{"compound": "SrNi4Sn2(100) slab", "space_group": "I4/mcm, No. 140", "system": "NSP calculation", "method": "DFT (PBEsol)", "surface formation energy [J m-2]": 1.20}
{"compound": "CoPdSi", "space_group": "P4/nmm, No. 129", "method": "revTPSS", "remark": "the magnetic order is undecided", "total magnetic moment per atom [μB/atom]": 0.06}
{"compound": "ordered Mg0.5Cd0.5SiP2", "space_group": "I-4, No. 82", "method": "DFT (r2SCAN)", "hydrogenic donor binding energy [meV]": 47.6, "aB* of a hydrogen-like donor [angstrom]": 13.7, "ε_static (point-charge screening)": 11.0}
{"compound": "ScTi2N2", "space_group": "R-3m, No. 166", "method": "DFT (r2SCAN)", "total magnetic moment per atom [μB/atom]": 0.00}
{"compound": "Ti2SnO5", "space_group": "P21/m", "system": "(001) surface", "method": "DFT (r2SCAN)", "E_vac − E_VBM [eV]": 4.65}
{"compound": "rock-salt PbTe", "space_group": "Fm-3m", "system": "(100) surface", "method": "HSE06, as a correction to r2SCAN+rVV10", "E_vac − E_VBM (HSE06) [eV]": 4.89, "electron affinity χ of the lowest-energy surface calculated with HSE06 [eV]": 3.74, "measured": "PbTe (Fm-3m): ionisation energy = 5 eV (sum of gap and electron affinity), electron affinity = 4.6 eV"}
{"compound": "LaMgNi2Ge2(01-12) slab", "space_group": "P-3m1, No. 164", "method": "DFT (r2SCAN)", "remark": "on (01−12), with the saddle 0.32 eV below the gas", "activation barrier Ea for dissociative adsorption of NH3(g) calculated with the r2SCAN functional [eV]": 0.00}
{"compound": "zinc-blende aluminum arsenide", "method": "r2SCANh", "calculated Eg [eV]": 2.26, "measured": "band gap = 2.15 eV (300 K)"}
{"compound": "Ca2MgMoO6", "space_group": "P21/c", "method": "DFT (r2SCAN)", "total magnetic moment per atom [μB/atom]": 0.00}
{"compound": "Zr4Ir7Ge6", "space_group": "Im-3m", "method": "DFT (r2SCAN)", "formation energy from the elements [eV/atom]": -0.84}
{"compound": "Sc2Zr3N4", "space_group": "P-3m1", "method": "DFT (PBEsol)", "remark": "the magnetic order is undecided", "total magnetic moment per atom [μB/atom]": 0.04}
{"compound": "LiBaN", "space_group": "Pnma, No. 62", "method": "DFT (r2SCAN)", "density [g cm⁻³]": 4.72, "energy relative to competing phases [meV atom⁻¹]": 34, "cohesive energy Ec [eV/atom]": 3.32}
{"compound": "Mn2Co5SiB2", "space_group": "P4/mbm, No. 127", "system": "face: (3 1 1)", "method": "a learned potential, on slabs that it relaxed and DFT didn't", "average surface energy of the equilibrium crystal shape from slabs relaxed with a machine-learned potential rather than DFT [J m-2]": 2.81, "Wulff area fraction of the main facet family from slabs relaxed with a machine-learning potential but not with DFT [%]": 40, "equilibrium crystal shape (ECS) flatness (slabs relaxed by ML potential, not DFT)": 1, "Wulff shape elongation (MLIP-relaxed slabs, no DFT relaxation)": 1.028, "sphericity Ψ of the Wulff construction from slabs optimized with a machine-learned interatomic potential and not with DFT": 0.97, "{311} contribution to the surface area of the equilibrium crystal shape (ECS), from slabs optimized with an ML potential rather than DFT [%]": 40}
{"compound": "Ti5Co3", "space_group": "P4/mmm", "method": "DFT (r2SCAN)", "bulk elastic modulus [GPa]": 143}
{"compound": "SnSi31O64", "space_group": "C2, No. 5", "method": "DFT (r2SCAN)", "cell volume per atom [Å3/atom]": 14.5}
{"compound": "marcasite-type manganese diantimonide(101) slab", "space_group": "Pnnm, No. 58", "system": "slab: large", "method": "DFT (r2SCAN)", "H adsorption energy (r2SCAN) [eV]": 0.09, "N adsorption energy (r2SCAN) [eV]": 1.34, "r2SCAN adsorption energy of H relative to that of N [eV]": -1.247}